DFT results

- Mg3CdTe4 (P-43m), Ta(Mg), alloy with an ordered atomic arrangement: DFT-HSE06 photoluminescence linewidth at 300 K for recombination of a conduction-band electron with the defect in charge state +2 0.29 eV